Simulation summary

With r²SCAN, we obtain for MgHfAs2 (R-3m) a density of 7.16 g/cm³, an energy above competing phases of -4 meV/atom, a cohesive energy of 4.40 eV/atom and a states at Fermi level of 0.15 per eV per atom.
With HSEsol, we obtain for MgSO4 (I-4, #82) a net moment of 0.00 μB/atom.
With the study of adsorption in HSE06+D4 (starting from r2SCAN's structures), we obtain for the (100) surface of Ge11Si6 (Imm2, #44) (remark: at this coverage) an adsorption energy of H by HSE06+D4 of 0.01 eV.
Calculations on MnTi2O6 (Fddd, #70) with r2SCAN+U yield a calculated least direct gap of 1.95 eV.
Calculations on the (10-10) surface of ScAg3In2 (P-62m, #189) with r²SCAN yield a surface energy of 0.68 J/m2.
With r2SCAN+rVV10, we obtain for CsBa6HfRu4O18 (P-3m1, #164) (face: (0 0 1)) a mean surface energy of the equilibrium shape of 0.65 J/m², a share of the equilibrium shape on its main form of face of 55 %, a flatness of the equilibrium shape of 2.63, an elongation of the equilibrium shape of 1, a sphericity of the equilibrium shape of 0.77 and a formation energy of a 5 nm particle of -2.281 eV per atom.
With the study of adsorption in BEEF-vdW (on RPBE's structures), we obtain for the (100) surface of Pt2AlGe (P21/c, #14) (slab: large) a spread of the adsorption energy of H over BEEF-vdW's ensemble of 0.05 eV, a spread of the adsorption energy of CO over BEEF-vdW's ensemble of 0.14 eV and a spread of the adsorption energy of H less that of CO over BEEF-vdW's ensemble of 0.13 eV.
With r²SCAN, we obtain for MnIrTe (F-43m, #216) a volume of 19.5 Å³/atom.